DFT results

| compound | case | theory | remark | ferroelectric switching barrier [meV per formula unit] |
|---|---|---|---|---|
| erbium-doped Hf0.5Zr0.5O2 in the polar Pca2_1 phase, Er on 6.25% of cation sites with compensating V_O on 1.56% of O sites | film orientation (111), +2% biaxial strain, single quasi-random Hf15Zr15Er2O63 supercell, lowest unconstrained path located for switching 32 formula units | r2SCAN meta-GGA | not checked against measurements | 19.2 |